We ran LDA on TiRh3 (space group Pm-3m) (+1.2% biaxial strain in the (110) plane) and found that its mean carrier speed at the Fermi energy is 3.851 10⁵ m/s.

We ran HSE on fergusonite YNbO4 (space group C2/c) (remark: doubtful) and found that its conduction-band effective mass is 1.28 m_e.

We ran rSCAN on CrRh2Ge (space group I4/mmm) and found that its net magnetic moment μ is 0.0 μB/atom.

We ran MACE-MPA-0 (machine-learned potential) on TaMo2 (space group Fd-3m) (at the lattice parameters of TaV2) and found that its G_VRH is 98.15 GPa, its E_VRH is 276.5 GPa, its elastic stiffness constant C11 is 591.9 GPa, its elastic stiffness constant C12 is 459.4 GPa, its elastic stiffness constant C44 is 127.7 GPa and its Hill-averaged Poisson ratio is 0.408.